DFT results

Formula	Case	Method	Remark	IAO partial charge on Si in the ground state [e]
SiO2 on Si(001) under 1.5% biaxial tension	Si atom (bonded to 1 H at 1.60 Å and 3 Si at 2.35 to 2.36 Å; bonded to the added H; 8.5 Å into the Si from the interface) at interstitial H (charge +1; 8.2 Å into the Si from the interface) in a stack	HSE06	one small model of the interface	0.23